Computed values

We ran PBEsol on HSE06 geometries on vanadium (V, which isn't a vacancy) on Si's site in β-Si3N4 in P63/m (charge -1, spin 1, about Cs symmetry, nucleus: Si with 4 N at 1.68 to 1.75 Å, 2.95 Å from the atom with the most spin) and found that its site spin magnetisation (Voronoi-cell integration) is 0.006 electrons.
We ran r²SCAN on F trapped at a vacancy of Ti in TiB2 in P6/mmm (F next to 1 B) (remark: not checked against measurements) and found that its vacancy trapping energy of interstitial fluorine neglecting zero-point energy (positive when trapping is favorable) is 3.05 eV and its ZPE-corrected binding energy of interstitial fluorine to the vacancy (positive for attraction) is 3.07 eV.
We ran r²SCAN on interstitial P in Al in Fm-3m (most stable site, P next to 6 Al, host Al displaced off the lattice sites) (remark: rough, from a coarse k-mesh) and found that its relaxation volume is 24.4 Å^3.
When an In atom (with a share of the trapped electrons; neighbours O at 2.15, 2.25, 2.37 and 2.55 Å; nearest metal In at 3.16 Å; 2.63 Å from the defect) at interstitial H (charge -1; as a hydroxyl; nearest metals In at 2.6 Å, Ga at 2.6 Å, In at 2.6 Å, In at 2.6 Å and Ga at 2.9 Å) in amorphous In-Ga-Zn oxide (In:Ga:Zn = 3:2:1) is calculated with HSE06 ΔSCF on r²SCAN geometries (remark: not checked against measurements; a learned potential made the glass; it may ionize in a larger cell; metals trap two of the electrons, and in HSE06 such forms are almost never as stable as charge +1; without the cell's charged background, about 0.2 eV higher per unit of positive charge), the In 3d binding energy relative to the average for indium in the defect-free film is -0.83 eV.